With r2SCAN+rVV10, we obtain for tetragonal (P4mm) KNbO₃(001) sandwiched between short-circuited Fe(001) electrodes (17 cation planes thick, ending in NbO2, bcc Fe strained to fit the film, abrupt single-domain model, at the interface that the polarization points toward) (remark: not checked against measurements) a number of contacts from film O to electrode Fe, normalized by interface area of 12.7 per nm², a minimum d(O–Fe) across the interface (film O, electrode Fe) of 1.95 Å, a mean interfacial bond length between film O and electrode Fe of 1.95 Å, a number of contacts from film Nb to electrode Fe, normalized by interface area of 31.7 per nm², a minimum d(Nb–Fe) across the interface (film Nb, electrode Fe) of 2.75 Å and a mean interfacial bond length between film Nb and electrode Fe of 2.86 Å.